Calculated properties

CrFeCo2 (space group C2/m); DFT-PBEsol; Cr–neighbour distance averaged over the 12 closest atoms: 2.438 Å; Fe–neighbour distance averaged over the 12 closest atoms: 2.431 Å